Computed values

- InGa4N5 (space group Cm, no. 8): r²SCAN computed minimum direct band gap 1.391 eV [lab value: In0.20Ga0.80N (alloy, P63mc): band gap 2.4 eV (film, 298 K, n-type, corrected for Fermi energy using interpolated electron mass, resonant Raman scattering)]